Relaxed structures from a DFT study of Fe on Ga's site next to Li on Ga's site in GaN (P63mc)

They can include metastable forms, forms that only their symmetry keeps from distorting, and reference structures, such as a clean host or a free molecule. Many lattices were held, and may come from another functional. Learned potentials proposed many of the starting structures, and made any amorphous part.

A supercell with the defect (1 Fe, 76 Ga, 1 Li and 78 N atoms, charge -2, net moment 5 μB), relaxed in HSE06:
156
Lattice="11.1438 -2.7574 5.1846 -1.592 -8.2721 10.3692 6.3679 -5.5148 -10.3692" pbc="T T T"
N 7.957 -6.453 -8.404
Ga 6.368 -7.356 -7.778
N 6.365 -7.352 -5.821
N 9.552 -7.355 -5.82
N 12.725 -7.355 -5.82
N 4.772 -4.596 -5.82
Ga 6.369 -9.197 -5.181
Ga 9.543 -9.197 -5.174
Ga 4.775 -6.433 -5.182
Ga 7.958 -6.433 -5.19
Ga 11.14 -6.434 -5.184
N 6.373 -9.185 -3.233
N 9.561 -9.169 -3.224
N 12.737 -9.19 -3.227
N 15.916 -9.193 -3.23
N 4.782 -6.435 -3.228
N 7.961 -6.428 -3.232
N 11.146 -6.426 -3.23
N 3.199 -3.69 -3.226
N 6.373 -3.675 -3.235
Ga 4.781 -10.14 -2.607
Ga 7.958 -10.146 -2.602
Ga 11.137 -10.115 -2.596
Ga 14.328 -10.111 -2.592
Ga 6.372 -7.362 -2.594
Ga 15.919 -7.35 -2.595
Ga 9.554 -7.347 -2.591
Ga 12.734 -7.349 -2.59
Ga 4.781 -4.595 -2.595
Ga 7.963 -4.592 -2.595
N 4.778 -10.074 -0.647
N 7.966 -10.103 -0.635
N 11.147 -10.108 -0.637
N 14.327 -10.109 -0.638
N 3.179 -7.342 -0.638
N 6.374 -7.345 -0.637
N 9.555 -7.347 -0.636
N 12.736 -7.348 -0.636
N 4.78 -4.597 -0.637
N 7.96 -4.593 -0.64
N 11.142 -4.592 -0.65
N 3.189 -1.846 -0.636
N 6.371 -12.869 -0.524
Fe 4.8 -11.962 -0.038
Ga 7.943 -11.96 -0.02
Ga 11.145 -11.952 -0.003
Ga 14.338 -11.953 0.008
Ga 3.19 -9.19 -0.008
Ga 6.372 -9.194 -0.009
Ga 9.549 -9.191 -0.005
Ga 12.736 -9.187 0
Ga 4.778 -6.435 -0.002
Ga 7.963 -6.43 0
Ga 11.145 -6.42 0.009
Ga 14.328 -6.422 0.009
Ga 3.185 -3.672 -0.005
Ga 6.369 -3.674 0
Ga 1.592 -0.898 -0.02
N 3.181 -9.187 1.947
N 1.59 -6.433 1.948
N 9.543 -14.708 1.955
N 4.765 -11.944 1.977
N 7.973 -11.944 1.966
N 11.147 -11.947 1.955
N 14.32 -11.924 1.956
N 6.367 -9.19 1.954
N 9.549 -9.193 1.954
N 12.733 -9.182 1.954
N 4.774 -6.436 1.952
N 7.954 -6.435 1.956
N 11.128 -6.446 1.957
N 3.185 -3.683 1.952
N 6.363 -3.681 1.957
N 9.544 -3.682 1.951
Ga 6.367 -12.87 2.558
Ga 9.553 -12.867 2.587
Ga 12.745 -12.872 2.583
Ga 4.771 -10.112 2.588
Ga 7.959 -10.115 2.588
Ga 11.144 -10.108 2.586
Ga 14.326 -10.104 2.591
Ga 3.179 -7.353 2.595
Ga 6.365 -7.355 2.592
Ga 9.55 -7.354 2.591
Ga 12.735 -7.337 2.585
Ga 1.591 -4.597 2.595
Ga 4.773 -4.599 2.595
Ga 7.966 -4.591 2.592
Ga 11.172 -4.571 2.581
Ga 3.177 -1.842 2.592
Ga 6.36 -1.837 2.592
N 14.296 -15.643 4.539
N 6.37 -12.869 4.537
N 9.555 -12.868 4.546
N 12.736 -12.867 4.542
N 1.597 -10.109 4.535
N 4.777 -10.107 4.548
N 7.959 -10.108 4.546
N 11.143 -10.109 4.541
N 3.186 -7.355 4.536
N 6.366 -7.354 4.546
N 9.549 -7.356 4.547
N 12.734 -7.35 4.544
N 1.591 -4.591 4.536
N 4.773 -4.599 4.55
N 7.952 -4.603 4.549
N 11.138 -4.601 4.548
Ga 12.737 -14.711 5.178
Ga 7.958 -11.951 5.175
Ga 4.778 -11.949 5.173
Ga 11.148 -11.949 5.181
Ga 3.178 -9.187 5.189
Ga 6.366 -9.192 5.185
Ga 9.552 -9.192 5.184
Ga 12.733 -9.185 5.183
Ga 1.585 -6.437 5.234
Ga 4.766 -6.44 5.195
Ga 7.957 -6.437 5.186
Ga 11.143 -6.426 5.178
Ga 6.365 -3.679 5.186
Ga 9.554 -3.677 5.177
N 12.73 -14.705 7.136
N 7.962 -11.948 7.129
N 11.146 -11.944 7.131
N 3.19 -9.193 7.139
N 6.372 -9.193 7.138
N 9.554 -9.193 7.133
N 1.667 -6.391 7.118
N 4.8 -6.438 7.144
N 7.966 -6.436 7.138
N 11.143 -6.437 7.133
Ga 9.556 -12.86 7.778
Ga 12.736 -12.865 7.777
Ga 1.562 -10.086 7.767
Ga 4.77 -10.105 7.775
Ga 7.963 -10.111 7.779
Ga 11.145 -10.109 7.794
Ga 6.373 -7.354 7.781
Ga 9.557 -7.356 7.78
Li -0.005 -7.348 7.768
Ga 3.152 -7.337 7.768
N 4.777 -10.111 9.731
N 7.959 -10.113 9.719
N 11.144 -10.108 9.726
N 3.196 -7.352 9.735
N 6.376 -7.354 9.735
N 9.556 -7.348 9.721
Ga 7.967 -11.944 10.372
Ga 11.145 -11.938 10.418
Ga 3.178 -9.188 10.362
Ga 6.375 -9.196 10.376
Ga 9.558 -9.194 10.417
N 11.143 -12.031 12.301
N 6.341 -9.195 12.324
N 9.471 -9.145 12.3
Ga 7.986 -10.097 12.947
